Computed values

crystal & space group & system & theory & remark & static dielectric constant \\
\hline
Mg$_2$CdZnTe$_4$ & P$\bar{4}$m2, no. 115 & - & LDA+U & - & 9.5 \\
Li$_2$InCl$_3$ & P$\bar{4}$m2, no. 115 & under 4 GPa pressure & DFT-LDA & - & 16.6 \\
BaCaAuSb & F$\bar{4}$3m, no. 216 & - & DFT (PBEsol) & doubtful & 42.7 \\
LiAgSc$_2$Te$_4$ & I$\bar{4}$, no. 82 & - & r2SCAN meta-GGA & - & 8.9 \\